Formula, Space group, System, Functional, Remark, Result
tetragonal NiCu2Pt, P4/mmm, using the NiCu2In cell parameters, WC, -, magnetic moment 0.0 μB per atom
tetragonal ordered Mg0.8Zn0.2Se, I4/m, -, PBEsol, -, isotropic shear modulus μ (Hill approximation) 43.51 GPa; modulus of elasticity (Hill average) 107.4 GPa; elastic modulus C11 125.4 GPa; elastic modulus C12 39.94 GPa; elastic modulus C13 37.27 GPa
orthorhombic Tl2H2IBr3, Fmm2, -, rVV10, -, mean atomic volume 29 Å3/atom
Sc4IrPd3, P4/mmm, -, WC, doubtful, density of states within about 0.2 eV of the Fermi energy 0.570 states/eV per atom